Simulation summary

| crystal | system | theory | remark | van der Waals surface coverage | largest opening diameter [Å] | mean thickness of the molecular layer, from the surface to each molecule's top atom [Å] |
|---|---|---|---|---|---|---|
| a-SiO2 with an OH site density of 4.1 sites/nm² | inhibitor layer of 1-hexene (bound by BuCHCH2 + H* → C6H13*), A = 1.45 nm², θ = 0.7 molecules nm⁻² | r2SCAN+rVV10 | one patch of a glass that a learned potential made; the slab has a lower form; this layer may not form | 0.26 | 7.7 | 2.1 |
| bare Ru(0001) | inhibitor layer of 1,3-diisopropylimidazol-2-ylidene (bound by IiPr → C9H15N2* + ½ H2), 1.57 nm² cell, 0.6 molecules per nm² | r2SCAN+rVV10 | - | 0.35 | 7.2 | 4.8 |
| a-HfO2 with an OH site density of 6.7 sites/nm² | full inhibitor layer of benzaldehyde (bound by benzaldehyde → benzaldehyde*), A = 1.19 nm², θ = 0.8 molecules nm⁻² | r2SCAN+rVV10 | one more molecule would fit; one patch of a glass that a learned potential made; this layer may not form | 0.32 | 7.8 | 2.5 |
| bare TiN(100) | inhibitor layer of diethyl disulfide (bound by Et2S2 → 2 C2H5S*), 1.78 nm² cell, 0.6 molecules per nm² | r2SCAN+rVV10 | - | 0.25 | 9.1 | 4.6 |
| clean Cu(111) surface | inhibitor layer of (diethylamino)trimethylsilane (bound by SiMe3(NEt2) → SiC7H18N* + ½ H2), A = 1.48 nm², θ = 0.7 molecules nm⁻² | r2SCAN+rVV10 | this layer may not form | 0.35 | 7.2 | 6.6 |
| amorphous Si3N4 with 4.3 NH2 and 4.3 NH per nm² | inhibitor layer of pyrrole (bound by pyrrole → C4H4N* + H*, opening a bond of the surface), 1.16 nm² cell, 0.9 molecules per nm² | r2SCAN+rVV10 | one patch of a glass that a learned potential made; sensitive to the site; the slab has a lower form; this layer may not form | 0.22 | 8.4 | 3.6 |
| a-Al2O3 with an OH site density of 7.2 sites/nm² | inhibitor layer of pinacolborane (bound by HBpin + H* → BC6H12O2* + H2), A = 1.11 nm², θ = 0.9 molecules nm⁻² | r2SCAN+rVV10 | one patch of a glass that a learned potential made; the slab has a lower form | 0.31 | 7.9 | 4.7 |
| clean W(110) surface | full inhibitor layer of butylphosphonic acid (bound by BuPO3H2 → PC4H10O3* + ½ H2), A = 1.48 nm², θ = 5.4 molecules nm⁻² | r2SCAN+rVV10 | its electronic state is in doubt; some protons have moved | 1 | 0.1 | 8.8 |
| Cu2O(100) with bridging OH at an areal density of 5.6/nm², standing in for copper's native oxide | inhibitor layer of butylphosphonic acid (bound by BuPO3H2 + OH* → PC4H10O3* + H2O), A = 1.43 nm², θ = 0.7 molecules nm⁻² | r2SCAN+rVV10 | - | 0.28 | 8.8 | 3.4 |
| bare Mo(110) | full inhibitor layer of butyltrihydroxysilane (bound by Si(nBu)(OH)3 → SiC4H11O3* + ½ H2), 1.54 nm² cell, 5.2 molecules per nm² | r2SCAN+rVV10 | its electronic state is in doubt; some protons have moved | 1 | 0.0 | 8.9 |
| disordered RuO2 adlayer on Ru(0001) with surface OH coverage of 3.8 per nm² (model of native RuOx on Ru) | inhibitor layer of (dimethylamino)trimethylsilane (bound by SiMe3(NMe2) + H* → SiC3H9* + C2H7N), A = 1.57 nm², θ = 0.6 molecules nm⁻² | r2SCAN+rVV10 | one patch of a glass that a learned potential made | 0.19 | 9.6 | 3.3 |
| clean Co(0001) surface | inhibitor layer of butanethiol (bound by BuSH → C4H9S* + ½ H2), A = 1.47 nm², θ = 0.7 molecules nm⁻² | r2SCAN+rVV10 | - | 0.21 | 8.8 | 4.7 |
| hydroxylated monoclinic ZrO2(-111), with 4.5 bridging OH per nm² | inhibitor layer of butanethiol (bound by BuSH + OH* → C4H9S* + H2O), 1.33 nm² cell, 0.8 molecules per nm² | r2SCAN+rVV10 | - | 0.26 | 8.0 | 3.7 |
| bare C54-TiSi2(001) | inhibitor layer of aniline (bound by aniline → C6H6N* + H*), 1.57 nm² cell, 0.6 molecules per nm² | r2SCAN+rVV10 | the slab has a lower form | 0.27 | 9.0 | 3.7 |
| H-terminated Si0.5Ge0.5(100)-(2×1) (one H per dimer atom) | inhibitor layer of (dimethylamino)trimethylsilane (bound by SiMe3(NMe2) + H* → SiC3H9* + C2H7N), A = 1.22 nm², θ = 0.8 molecules nm⁻² | r2SCAN+rVV10 | this layer may not form | 0.26 | 8.6 | 4.6 |
| clean Pt(111) surface | inhibitor layer of ethanol (bound by EtOH → C2H5O* + ½ H2), A = 1.67 nm², θ = 0.6 molecules nm⁻² | r2SCAN+rVV10 | - | 0.13 | 10.5 | 4.1 |
| wurtzite-structure (B4) CoO(0001) with 5.7 bridging OH per nm², standing in for the native oxide of cobalt | inhibitor layer of acetic acid (bound by AcOH + OH* → C2H3O2* + H2O), A = 1.40 nm², θ = 0.7 molecules nm⁻² | r2SCAN+rVV10 | - | 0.12 | 10.3 | 3.0 |